crystal; space group; case; theory; result
monoclinic BiGaTa2Se8; P2; two-dimensional crystal, thickness 1 layer; GGA-PBE; ionization energy 5.63 eV
Rb4PbCl6; R-3c; -; PET-MAD-S 1.6+D3(BJ) (machine-learned potential); formation energy -2.09 eV per atom